First-principles data

Formula & Space group & Theory & Lowest optical phonon at the zone centre (negative if imaginary) [cm⁻¹] & Electron-phonon coupling constant λ & Electrons' mean free path at 300 K [nm] \\
\hline
Nb$_3$Mo$_5$ & Amm2, #38 & PBEsol & 146.2 & 0.287 & 15.29 \\